When an inhibitor layer of HCOOH (bound by HCOOH → CHO2* + ½ H2) on clean (111) facet of Cu (supercell area of 1.48 nm²) is calculated with RPBE//r²SCAN+rVV10 (remark: r2SCAN+rVV10 missed its lab check on layers' densities and losses), the reaction energy per newly adsorbed molecule as the surface density rises from 4.7 to 5.4 molecules/nm² is 0.32 eV, the reaction energy per newly adsorbed molecule as the surface density rises from 5.4 to 6.1 molecules/nm² is 0.88 eV, the reaction energy per newly adsorbed molecule as the surface density rises from 6.1 to 6.7 molecules/nm² is 1.22 eV and the reaction energy per newly adsorbed molecule as the surface density rises from 6.7 to 7.4 molecules/nm² is 1.48 eV. We ran rev-vdW-DF2 on an ordered monolayer of the phosphonic acid C12H27O3P (R-PO(OH)2 → RPO3* + H2, R = dodecyl) on bare Au(111) (remark: not checked against measurements; without the herringbone reconstruction; a small difference, which magnifies errors) and found that its reaction energy per additional molecule as coverage goes from 3.43 to 3.92 nm⁻² (negative if favourable) is 0.1 eV and its reaction energy per additional molecule as coverage goes from 3.92 to 4.58 nm⁻² (negative if favourable) is 0.6 eV.